Calculated properties

When AlGa5N6 (#8) is calculated with PBEsol, the a-axis lattice constant is 10.50 Å, the lattice parameter b is 3.166 Å, the c-axis length is 8.948 Å, the ρ is 5.673 g/cm^3, the mean nearest-neighbour distance is 1.927 Å and the lattice parameter β (conventional cell) is 115.2 degrees.